Simulation summary

aluminium nitride (#186), Al knock-on, wurtzite, PKA coordinated by 4 N, 192-atom box at 0 K, initial velocity along [-0.52 1 -0.48 0.13], 41° from the closest bond, line of flight 0.4 Å from the Al atom 3.1 Å in front, single 61.6 eV event by r²SCAN (remark: not checked against measurements) -> potential energy over the perfect crystal's (at the trajectory's highest frame) 47.26 eV